DFT results

crystal & system & functional & remark & reaction barrier measured from the adsorbed reactant [eV] & transition-state level on the energy profile, with the gas-phase reactant as zero [eV] \\
\hline
reaction Ru(chd)(CO)3* → Ru(CO)3* + chd* on Ru(0001) precovered with 3.8 NH per nm² & 1.59 nm² cell, chd: 1,3-cyclohexadiene & r²SCAN+rVV10//rev-vdW-DF2 & the same calculation in rev-vdW-DF2 missed its lab check on clean surfaces' barriers; the barrier may be too high, as the path starts above the reactants' lowest state; only an estimate, as no saddle converged & 2.47 & -1.32 \\